Calculations on TiNi₄Au (F4̄3m) with PBEsol yield a formation energy from the elements of -0.35 eV atom⁻¹.
Calculations on YScZnIn (F-43m) with PBEsol yield an atomic volume of 21.9 Å^3/atom.
Calculations on TaMoPt₂ (Pmmm) with r2SCAN yield an electron-phonon resistivity at 300 K of 27.1 uOhm cm.
Calculations on Cs₄KCuO₂Te (P4/mmm) with r2SCAN (remark: doubtful) yield an average electronic part of the relative permittivity of 3.429 and a directionally averaged long-wavelength refractive index of 1.852.
With HSE06+BSE, we obtain for BeZnS₂ (Pmc2₁) a BSE refractive index at 589 nm of 2.526.
Calculations on Cs₂Li₂SnO₄ (C2/m) with revTPSS (remark: doubtful: it includes the strain energy of another functional's geometry) yield a formation energy from the elements of -1.68 eV atom⁻¹.
With HSE06, we obtain for CaHgBr₂ (R3̄m) a formation energy from the elements of -1.68 eV atom⁻¹.
Calculations on Cd₂SiO₄ (P3̄m1) with PBEsol yield a theoretical direct band gap of 1.300 eV.